Computed values

Q: What does r2SCAN+U give for Ca$_{3}$Ta$_{2}$Mo$_{2}$O$_{12}$ (Pm, no. 6)?
A: The calculated energy gap is 1.14 eV.

Task: estimate the an optimally tuned hybrid with spin-orbit coupling result for lanthanum oxytelluride (I4/mmm, no. 139).
Answer: calculated energy gap 3.03 eV